Simulation summary

WTi2Mo2C5 (space group R3m) (-3.6% biaxial strain in the (0001) plane) was studied in PET-OMat-S (machine-learned potential), where its E(ε) − E(0) equals 40.94 meV atom⁻¹ and its mean biaxial stress (tension positive) equals -18.02 GPa.